At the rev-vdW-DF2 level, COOH adsorbed on Ni(111) shows a shortest interfacial O–Ni bond, adsorbate O to surface Ni of 1.99 Å, a shortest interfacial C–Ni bond, adsorbate C to surface Ni of 1.85 Å, a longest intra-adsorbate O-C bond length of 1.34 Å and a d(O–H) in the adsorbate of 0.98 Å. According to r2SCAN+rVV10, the reaction Si-H* + TiCl4 → Si-TiCl3* + HCl (ligand exchange on a hydrogen-ended surface) on Si0.5Ge0.5(100)-(2×1), with one H on each dimer atom (1.22 nm² cell) (remark: not checked against measurements; one random arrangement of the alloy) has a reactant adsorption energy (negative if bound) of -0.39 eV, an E_rxn (separated products vs. separated reactants) of 1.08 eV, an E(adsorbed products) − E(separated reactants), before desorption of 0.87 eV and an E_des (product) of 0.21 eV. According to DD-PBE0 on HSE06 geometries, a substitutional B impurity at the C site next to a substitutional B impurity at the C site in 4H-carborundum (P6₃mc, hexagonal) (4H polytype, charge +1, spin 1/2, on the quasi-cubic site of C and the quasi-cubic site of C, about C1 symmetry, nucleus: B with 4 Si at 1.94 to 2.12 Å, part of the defect and with the most spin) (remark: probably depends on the cell's size) has an isotropic hyperfine parameter a for ¹¹B of 6.94 MHz, a ¹¹B anisotropic hyperfine constant b (A∥ = a + 2b) of 9.45 MHz, a nuclear quadrupole coupling constant of ¹¹B of 2.62 MHz and a Voronoi atomic spin population ρ of 0.124 electrons. At the r2SCAN level, P migration by the interstitial mechanism in NiAl (Pm-3m) (remark: not checked against measurements) shows a migration barrier for 3D diffusion without ZPE correction of 0.17 eV and an activation barrier for 3D migration including zero-point vibrational energy of 0.16 eV. At the r2SCAN+rVV10 level, the band of the Hf-O stretch of O bonded to two Al and Hf (mixed with the skeletal bend at Al bonded to six O; Al-O stretch of O bonded to two Al and Hf; one mode per cell) at the reacting site after the step O-H* + HfI4 → O-HfI3* + HI on hydroxylated α-Al2O3(0001), with 15.3 bridging OH per nm² (1.4 nm² cell) (remark: the product may have lower forms) shows an average length of the stretching bonds of 1.951 Å, a Cartesian interatomic force constant along the bond of 16.9 eV/Å² and a participation of the named motion in the band of 38 %. According to LAK + Boltzmann transport with a constant mean free path, LaAl (Cmcm) (r2SCAN structure, axes c < b < a) (remark: the same calculation in r2SCAN missed its lab check; so anisotropic that a polycrystal's value can lie far from the mean) has an ordinary RH (B ∥ a, B → 0, 295 K) of -12.3 ×10⁻¹⁰ m³/C, a 295 K ordinary Hall coeff. (low field, B along b, − for electrons, + for holes) of 17.0 ×10⁻¹⁰ m³/C, a weak-field ordinary Hall constant at 295 K for a c-axis field (positive if hole-like) of -17.0 ×10⁻¹⁰ m³/C and a low-field ordinary Hall constant at 295 K, averaged over field directions (positive if hole-like) of -4.11 ×10⁻¹⁰ m³/C. According to r2SCAN on r2SCAN+rVV10 geometries, a surface Si atom (bonded to 3 Si, and to C of the adsorbate; 0.2 Å below the adsorbate-free surface's top heavy atom) beside reacted AlEt3 (split into C4H10Al (on Si) and C2H5 (on Si)) on p(2×2) asymmetric-dimer reconstruction of clean Si(100) (areal coverage of 0.85 per square nanometer) (remark: other products may be lower) has a Si Bader charge (ground state) of 0.90 e and a Bader charge of Si with the core hole (hole charge included) of -0.62 e. According to PBEsol, the (213̄2) TB in h.c.p. Ru (remark: the same calculation in r2SCAN missed its lab check) has an EGB of 2.179 J m-2. At the PBEsol + Boltzmann transport with a constant relaxation time level, NaCl-type yttrium monoselenide (r2SCAN-relaxed structure) (remark: the same calculation in r2SCAN missed its lab check on Hall coefficients for a constant mean free path; the lattice has imaginary phonons at 295 K in one or more functionals) shows an ordinary low-field Hall coefficient RH at 295 K (negative for electrons) of -2.29 ×10⁻¹⁰ m³/C. At the PBEsol level, tetragonal (P42/nmc) HfO2 with Y on 6.25% of the cation sites, compensating vacancies on 1.56% of the O sites and uncompensated vacancies on 1.56% of the O sites (stress-free, one quasi-random Hf30Y2O62 cell) (remark: not checked against measurements; the tetragonal cell is distorted, and is tetragonal only on average; the atoms moved further after the cell was relaxed, which leaves some stress) shows a smallest of the three pseudocubic lattice parameters of 5.072 Å, an intermediate edge length of the pseudocubic cell of 5.086 Å and a longest edge of the pseudocubic cell of 5.152 Å. At the RPBE on rescaled r2SCAN geometries (VASP) level, O interstitial at the (111) ISF in cubic metallic silver (Ag) (Fm3̄m, cubic) (vs. its ground-state site in the bulk crystal) (remark: not checked against measurements) shows a site energy ΔE for 6-fold Ag coordination, 0.0 Å from the central plane of the planar defect of -0.142 eV. According to HSE06, O vacancy close to the Si(001)/Si₄O₅N₂ interface (2-coordinated site (all Si) in amorphous Si₄O₅N₂, 3.4 Å away from interface 2) (remark: one site in one model; one charge is only metastable; this method missed its lab check; includes rebonding) has a mass-weighted displacement ΔQ between charge states +2 and 0 of 14.0 amu^½ Å. According to PBEsol on rescaled r2SCAN geometries, Fᵢ diffusion in cubic titanium(III) nitride (TiN) (Fm3̄m, cubic) (remark: not checked against measurements) has a migration barrier for 3D diffusion without ZPE correction of 1.18 eV and a 3D diffusion barrier with r2SCAN zero-point correction of 1.15 eV. According to LAK on r2SCAN geometries, a Zn atom (neighbours O at 1.92, 2.05, 2.10 and 2.12 Å; nearest metal Ga at 2.76 Å; 2.42 Å from the defect) at an O vacancy (charge +2; the missing O was bonded to 2 Ga and 2 Zn; nearest metals Ga at 2.1 Å, Zn at 2.4 Å, Zn at 2.8 Å, Ga at 3.0 Å and Zn at 3.4 Å) in a-GaZnO (Ga:Zn = 1:2) (remark: such values missed their lab check; a learned potential made the glass; includes a lasting rearrangement of the glass) has a nuclear quadrupole coupling constant C_Q of ⁶⁷Zn of 23.2 MHz and an electric field gradient asymmetry parameter of 0.62. According to ωB97M-V//r2SCAN+rVV10, the reaction Hf(OtBu)4 → Hf(OtBu)3* + OtBu* (Hf(OtBu)4 = tetrakis(tert-butoxo)hafnium) on amorphous Ta2O5 with 4.7 OH per nm² (1.27 nm² cell) (remark: r2SCAN+rVV10 missed its lab check on barriers; crowded by its periodic images; one patch of a glass that a learned potential made; the slab has a lower form) has a reaction barrier from the adsorbed state of 0.65 eV and a ΔE‡ relative to the separated reactants of -1.93 eV. At the r2SCAN level, Be solute atom at an Cu lattice site, coherent TB on (111), in cubic copper (Cu) (Fm3̄m, cubic) (remark: not checked against measurements) shows an E_seg at the site nearest the fault plane, negative for binding of -0.031 eV. According to HSE06, a C interstitial defect in beta-trisilicon tetranitride (P6₃/m, hexagonal) (most stable geometry for each charge state) (remark: not checked against measurements) has a V_rel (q = -2, EF = VBM) of 7.8 Å^3, a relaxation volume ΔV_rel of the -2 charge state, Fermi energy at the conduction band edge of 3.4 Å^3, a sensitivity of the defect formation energy to biaxial tensile strain in the (001) plane, charge state -2, electron chemical potential at the VBM of -95 meV/%, a strain derivative of the defect formation energy for uniaxial stress along [100] (tensile strain positive), charge state -2, EF at the VBM, minimum over defect orientations of -180 meV/% and a max. dE_f/dε over orientations (uniaxial stress ∥ [100], tensile ε > 0, q = -2, EF = E_VBM) of 82 meV/%. According to harmonic transition-state theory on RPBE//rev-vdW-DF2, the surface reaction CH₃CHCH* → CH₂CHCH* + H* on the Ni-terminated δ-Ni₂Si(100) surface (axes b < a < c) has a log10 of the rate constant of the forward reaction in s⁻¹ at 200 °C of 2.4, a log10 of the rate constant of the forward reaction in s⁻¹ at 300 °C of 4.1, a log10 of the rate constant of the forward reaction in s⁻¹ at 400 °C of 5.3 and a log10 kb (s⁻¹ per site, unit coverages) at 300 °C of 8.5. At the r2SCAN+rVV10 level, (B, Lu)-codoped w-AlN with B on 8.33% and Lu on 8.33% of cation sites (zero pressure, one Al₄₀B₄Lu₄N₄₈ SQS) shows a density (ρ) of 4.140 g/cm3, an effective polar-mode frequency perpendicular to the c-axis of 624 cm^-1 and an effective frequency of polar phonons polarized along c of 575 cm^-1. At the HSE06 level, a substitutional F impurity at the Se site in monoclinic diarsenic triselenide (P2₁/c, monoclinic) (Wyckoff position 4e, coordinated by 2 As at 2.41 Å on average) shows a nearest-neighbour F–As distance, charge state +1 of 1.77 Å, a displacement of F from the lattice site in charge state +1 of 0.66 Å, a nearest-neighbour F–As distance, charge state 0 of 1.77 Å, a displacement of F from the lattice site in charge state 0 of 0.69 Å, a nearest-neighbour F–As distance, charge state -1 of 1.79 Å and a displacement of F from the lattice site in charge state -1 of 1.17 Å. At the CCSD(T)//ωB97X-D3(BJ) level, gaseous SiH2BrI (name: bromoiodosilane) shows a vertical IE of 9.92 eV and an adiabatic ionization energy of 9.72 eV. At the PBEsol on r2SCAN+rVV10 geometries level, Al_Hf–V_O pair at the 180° (010) DW in polar o-phase Hf₀.₅Zr₀.₅O₂ (Pca2_1) (cations ordered in alternating (001) layers, Pbca-type wall reversing the tetragonal pattern but keeping polar-layer registry, q = +1 complex involving a 3-coordinate O site, at (0, 0, 0) and (-0.25, -0.25, 0.25) in the paraelectric parent cell, one per 53 Å² of wall, switching path with O going through the cation plane) (remark: not checked against measurements; uncorrected for its images' field, which can attract the wall) shows a domain-wall step barrier through the defect, easier direction of 0.456 eV, an activation energy for the domain wall to step through the defect (harder direction) of 0.467 eV, a maximum cumulative energy rise as the domain wall passes the defect, easier direction of 0.983 eV and an overall migration barrier of the domain wall past the defect in the harder direction of 1.018 eV. At the PBE0-D3(BJ)//ωB97X-D3(BJ) level, the gas-phase dissociation Mo(EtCp)(CO)2(NO) → Mo(EtCp)(CO)(NO) + CO (remark: not checked against measurements) shows a ΔE_diss(0 K) of 2.33 eV. At the r2SCAN+rVV10 level, wurtzite AlN with B on 8.33% of the cation sites ((0001) film at +2% biaxial strain, one quasi-random Al44B4N48 cell) (remark: this method missed its lab check) shows an electronic dielectric constant in the basal plane of 4.33 and an extraordinary component of the high-frequency dielectric tensor, E ∥ c of 4.46. At the HSE06 ΔSCF on r2SCAN geometries level, a Zn atom (neighbours O at 1.94, 2.06 and 2.17 Å; H at 1.61 Å; nearest metal Zn at 2.89 Å; 1.61 Å from the defect) at an O vacancy holding two H (charge 0; as two H on metals; the missing O was bonded to 2 Ga and 2 Zn; nearest metals Ga at 1.8 Å, Zn at 2.1 Å, Ga at 2.7 Å, Zn at 2.7 Å and Zn at 3.6 Å) in low-density a-InGaZnO₄ (ρ = 5.24 g/cm³) (remark: not checked against measurements; a learned potential made the glass; includes a lasting rearrangement of the glass) shows a core-electron binding energy shift ΔCEBE of Zn 2p from the Zn mean in the defect-free film of -0.38 eV. At the LAK ΔSCF on r2SCAN geometries level, an O atom (neighbours Zn at 1.99 Å (which has 4 O), In at 2.12 Å (5 O), In at 2.21 Å (5 O), In at 2.25 Å (6 O)) in amorphous phase of In-Ga-Zn-O with 2:2:1 cation stoichiometry (sample 5, generated by quenching, no defect introduced) (remark: not checked against measurements; a learned potential made the glass) shows a core-electron binding energy shift ΔCEBE of O 1s from the O mean in the defect-free film of 0.01 eV. According to ωB97M-V/SMD//B3LYP-D4, the fourth transition state in the aqueous cleavage of the Si-N bond of Si(NH2)2F-NHSiH3 (a cluster model of silicon nitride) by HF2⁻ with NH4⁺ (3 further explicit waters, etchant at 1 mol/L, its parts already together, associative path; at this point: H transfer) has a Si-N Wiberg bond order (bond to the leaving group) of 0.49, a partial charge on the central Si from IAO population analysis of 1.89 e and a partial charge on the leaving nitrogen from intrinsic atomic orbital analysis of -0.99 e. According to ωB97M-V/C-PCM//B3LYP-D4, H₃O⁺-mediated Si–O bond hydrolysis in Si(OSiH₃)₂(OH)–OSiH₃ (SiO₂ cluster model) in aqueous solution (3 additional explicit water molecules, 1 M etchant, associative mechanism) (remark: this method missed its lab check; in ωB97M-V/SMD it lies below a neighboring minimum, so is no barrier from that side; probably too high, as the hydronium must stay beside the bond) has a relative Gibbs energy of TS2 (hydrogen transfer, 25 °C, separated reactants as zero) of 88.5 kJ mol⁻¹. According to B3LYP-D4/C-PCM, the second transition state in the aqueous cleavage of the Si-N bond of Si(OSiH3)2(OH)-NHSiH3 (a cluster model of silicon oxynitride) by OH⁻ (3 further explicit waters, etchant at 1 mol/L, associative path; at this point: H transfer) has an internuclear distance of the scissile Si–N bond to the leaving group of 1.928 Å and an imag. freq. (abs. value) of 1020 cm^-1. According to ωB97X-D3(BJ), the gas-phase reaction Ru(C2H5)Cp(CO)2 + SiH3OH → Ru(OSiH3)Cp(CO)2 + C2H6 (second reactant: a molecular model of a lone silanol, in its smallest model; surface modeled: silica) has a length of the reacting Ru–C bond in the first reactant of 2.13 Å, a Ru–C Mayer bond order in the first reactant (reacting bond) of 0.91, a first reactant's Hirshfeld charge on ruthenium of 0.33 e, a r(H-O) for the reacting bond of reactant 2 of 0.96 Å and a second-reactant Mayer bond order for the H–O bond that undergoes reaction of 0.94. According to r2SCAN on r2SCAN+rVV10 geometries, a surface Hf atom (bonded to 6 O, and to O of the adsorbate; 1.9 Å below the adsorbate-free surface's top heavy atom) beside reacted acetic acid (split into C2H3O2 (on Hf) and H (on O)) on hydroxyl-covered m-HfO₂(1̄11) with terminal OH at 2.3/nm², bridging OH at 2.3/nm² and H₂O at 2.3/nm² (areal coverage of 0.76 per square nanometer) (remark: other products may be lower) has a Hf Bader charge (ground state) of 2.67 e and a Bader charge of Hf with the core hole (hole charge included) of 2.83 e. At the ωB97M-V without VV10//ωB97X-D3(BJ) level, gaseous CdMe (name: methylcadmium) (remark: not checked against measurements) shows an isotropic static electronic polarizability of 10.1 Å^3.